{"compound": "reaction of the H2F3⁻ anion with Si(OSiH3)3–OSiH3 (model compound for SiO2) that cleaves the Si–O linkage in water", "system": "3 added explicit waters, c(etchant) = 1 mol/L, along the associative path", "method": "LC-ωPBE-D3(BJ)/SMD//B3LYP-D4", "remark": "this method missed its lab check", "relative free energy of the product complex (PC) at 25 °C, with the sum of the isolated reactants set to zero [kJ/mol]": 42.6}
{"compound": "gaseous Mo(EtCp)(CO)2", "system": "name: dicarbonyl(ethylcyclopentadienyl)molybdenum", "method": "ωB97M-V//ωB97X-D3(BJ)", "adiabatic electron affinity (EA_a) [eV]": 1.45}